First-principles data

With HSE06-D3(BJ)//r2SCAN+rVV10, we obtain for the reaction Al(C2H5)2* + F* + Zn(C2H5)2(g) → Al(C2H5)3* + ZnF(C2H5)(g) at a top Al atom (originally bonded to 3 O and 3 F) on fluorinated alpha-Al$_2$O$_3$(0001), 15.3 F/nm² (1.37 nm² cell) (remark: not checked against measurements) an energy of reaction for ligand uptake of 1.89 eV.
With RPBE//r2SCAN+rVV10, we obtain for the reaction HfH* + F* + SiH4(g) → HfH2* + SiH3F(g) at a top Hf atom (originally bonded to 5 F and 1 O) on amorphous HfO$_2$ with 6.7 F/nm² (1.19 nm² cell) (remark: not checked against measurements; one patch of a glass that a learned potential made; the surface is metastable, as it has a lower form) an energy of reaction for ligand uptake of 0.78 eV.